Mg8PtSi2 (C2/m) was studied in r2SCAN, where its permittivity at 633 nm (ε1) equals 4.8 and its permittivity at 633 nm (ε2) equals 30.
Within r2SCAN, Hf2TiRh3 (Immm) is found to have a permittivity at 633 nm (ε1) of 7.2 and a permittivity at 633 nm (ε2) of 22.